Computed values

r2SCAN gives K2PtAs2 in Cmcm a mass density of 5.00 g/cm³, a decomposition energy (negative if stable) of 6 meV per atom and a cohesive energy of 3.25 eV atom⁻¹. r²SCAN+U gives Zn2Al3CrO8 in R-3m a mass density of 4.82 g/cm³ and a decomposition energy (negative if stable) of 2 meV per atom. r²SCAN+rVV10 predicts that CaMgTe2 in I-42d has a mass density of 3.48 g/cm³ and a cohesive energy of 3.56 eV atom⁻¹. When LiCrGeO4 (spinel, Fd-3m) is measured, the density is 4.72 g/cm³ (X-ray density). r2SCAN predicts that LiCrGeO4 in Imma has a mass density of 4.70 g/cm³, a decomposition energy (negative if stable) of -30 meV per atom and a cohesive energy of 5.10 eV atom⁻¹. r2SCAN predicts that CaIrIn2 in Cmcm has a mass density of 8.57 g/cm³, a cohesive energy of 4.06 eV atom⁻¹ and a N(E_F) of 0.486 per eV per atom. r²SCAN+U predicts that FeVSb2O8 in Imm2 has a mass density of 5.98 g/cm³ and a decomposition energy (negative if stable) of 2 meV per atom. r2SCAN predicts that Cu2MgTiS4 in Pmn21 has a mass density of 3.46 g/cm³ and a cohesive energy of 4.32 eV atom⁻¹. r2SCAN gives UPt in Cmcm a mass density of 15.70 g/cm³, a cohesive energy of 6.42 eV atom⁻¹ and a N(E_F) of 1.176 per eV per atom. r²SCAN+rVV10 gives LiInSi2Se6 in Fdd2 a mass density of 4.09 g/cm³, a decomposition energy (negative if stable) of 61 meV per atom and a cohesive energy of 3.67 eV atom⁻¹. r2SCAN predicts that Fe2P-type Pt2Ge in P-62m (spin polarization neglected) has a mass density of 16.55 g/cm³, a cohesive energy of 5.44 eV atom⁻¹ and a N(E_F) of 0.19 per eV per atom. r²SCAN+rVV10 predicts that Cs2YbCl4 in I4/mmm has a mass density of 3.97 g/cm³, a decomposition energy (negative if stable) of 5 meV per atom and a cohesive energy of 3.82 eV atom⁻¹. PBE predicts that AlCrO3 in R3c has a mass density of 4.51 g/cm³ and a cohesive energy of 5.83 eV atom⁻¹. r2SCAN predicts that Ba3GaS4Cl in I4/mcm has a mass density of 4.38 g/cm³, a decomposition energy (negative if stable) of 10 meV per atom and a cohesive energy of 4.61 eV atom⁻¹. r2SCAN predicts that TaOF3 in Cmcm has a mass density of 6.36 g/cm³, a decomposition energy (negative if stable) of -36 meV per atom and a cohesive energy of 6.11 eV atom⁻¹. PBE predicts that SrIF in P4/nmm has a mass density of 4.26 g/cm³, a decomposition energy (negative if stable) of -23 meV per atom and a cohesive energy of 4.22 eV atom⁻¹. Experiment gives AgBiTe2 (phase not stated) a density of 8.14 g/cm³ (X-ray density). r²SCAN+rVV10 predicts that AgBiTe2 in P4/mmm has a mass density of 8.10 g/cm³, a decomposition energy (negative if stable) of 120 meV per atom, a cohesive energy of 2.76 eV atom⁻¹ and a N(E_F) of 0.28 per eV per atom. r2SCAN gives Cr2SiB2 in Cmmm a mass density of 5.84 g/cm³, a decomposition energy (negative if stable) of 29 meV per atom, a cohesive energy of 5.13 eV atom⁻¹ and a N(E_F) of 0.29 per eV per atom. r2SCAN predicts that Gd3Ag2In in P-3m1 has a mass density of 8.76 g/cm³, a decomposition energy (negative if stable) of 3 meV per atom, a cohesive energy of 3.74 eV atom⁻¹ and a N(E_F) of 0.85 per eV per atom. r2SCAN gives NaB2H7 in P21212 a mass density of 0.99 g/cm³, a decomposition energy (negative if stable) of 47 meV per atom and a cohesive energy of 3.21 eV atom⁻¹. r2SCAN gives Fe7Ir in Im-3m a mass density of 9.89 g/cm³, a decomposition energy (negative if stable) of -5 meV per atom, a cohesive energy of 5.07 eV atom⁻¹ and a N(E_F) of 0.72 per eV per atom. In experiments on Li3As (P63/mmc), the density is 2.42 g/cm³ (hexagonal, calculated from crystal structure). PBE predicts that Li3As in P63/mmc has a mass density of 2.47 g/cm³, a decomposition energy (negative if stable) of -95 meV per atom and a cohesive energy of 2.67 eV atom⁻¹. PBE predicts that LaEuMg in Fmmm has a mass density of 4.94 g/cm³, a decomposition energy (negative if stable) of 105 meV per atom, a cohesive energy of 2.53 eV atom⁻¹ and a N(E_F) of 1.40 per eV per atom. r2SCAN gives La4NiSb4 in Immm a mass density of 6.42 g/cm³, a decomposition energy (negative if stable) of 48 meV per atom, a cohesive energy of 4.71 eV atom⁻¹ and a N(E_F) of 0.12 per eV per atom. r2SCAN predicts that TiVB4 in I-4m2 has a mass density of 4.86 g/cm³, a decomposition energy (negative if stable) of 21 meV per atom, a cohesive energy of 6.61 eV atom⁻¹ and a N(E_F) of 0.29 per eV per atom.